DFT results

Crystal; Case; Method; Remark; σ(ΔEB) over atoms for In 3d (initial state) [eV]
amorphous InGaZnO₄ with an amorphous SiO₂ overlayer; mean line of the regular In atoms inside the amorphous InGaZnO4 in a stack; PBEsol on HSE06 geometries; one small model of the interface; 0.14